According to r2SCAN+rVV10, NaBeP (space group P6₃/mmc) has a D_calc of 2.06 g cm⁻³, an energy above the convex hull of competing phases of -112 meV per atom and an atomisation energy per atom of 3.44 eV/atom.

According to PBE, Ag₂Te (space group Cmcm) has a D_calc of 6.74 g cm⁻³, an energy above the convex hull of competing phases of 27 meV per atom and an atomisation energy per atom of 2.52 eV/atom. In experiments on Ag2Te (P21/c), the cohesive energy is 2.82 eV per atom (heats of formation). In experiments on Ag2Te (hessite, monoclinic, P21/c), the density is 8.4 g/cm³ (specific gravity of mineral).

According to optB86b-vdW, TlAgS (space group Pnma) has a D_calc of 8.49 g cm⁻³ and an energy above the convex hull of competing phases of 9 meV per atom.

At the r2SCAN+U level, FeInCrF6 (space group I-4m2) shows a D_calc of 4.29 g cm⁻³ and an energy above the convex hull of competing phases of 59 meV per atom.